## TlInF$_{2}$ (Imma)
vdW-DF-cx results
remark: doubtful: the cell and its end members may not have kept one structure
energy of mixing from TlF and InF in the P4/nmm structure: 0.562 meV/atom